DFT results

compound & space group & method & result \\
\hline
Rb2RhCl4F2 & C2/m, #12 & r²SCAN+rVV10 & local magnetic moment on Rh 0.56 μB; local magnetic moment on F 0.07 μB \\
TiTaMn & Imma, #74 & r²SCAN & local magnetic moment on Ti -0.74 μB; local magnetic moment on Ta -0.31 μB; local magnetic moment on Mn 2.02 μB \\
GdFe4Al8 & I4/mmm, #139 & r²SCAN & local magnetic moment on Gd 7.19 μB; local magnetic moment on Fe -2.03 μB \\
TiRhIrAl & F-43m, #216 & r²SCAN & local magnetic moment on Ti 0.14 μB; local magnetic moment on Rh 0.46 μB; local magnetic moment on Ir 0.21 μB \\
LiNpBe2H8 & P-3m1, #164 & r²SCAN & local magnetic moment on Np 3.27 μB \\
TiNiRuAl & F-43m, #216 & r²SCAN & local magnetic moment on Ti 0.10 μB; local magnetic moment on Ni 0.50 μB; local magnetic moment on Ru 0.18 μB \\
MnRuAs2 & Pmn21 & r²SCAN & local magnetic moment on Mn 3.38 μB \\
CsAgV2Cl8 & P-3, #147 & r²SCAN+U+rVV10 & local magnetic moment on V 1.66 μB \\
Sc2CoPt & Fm-3m & r²SCAN & local magnetic moment on Sc -0.14 μB; local magnetic moment on Co 1.58 μB; local magnetic moment on Pt 0.15 μB \\
Co3Si & Fm-3m, #225 & r²SCAN & local magnetic moment on Si -0.04 μB \\
Li2MgUS4 & P2/m, #10 & r²SCAN & local magnetic moment on U 1.88 μB \\
Rb3LiCr2Br9 & P-3m1 & r²SCAN+U+rVV10 & local magnetic moment on Cr 3.27 μB \\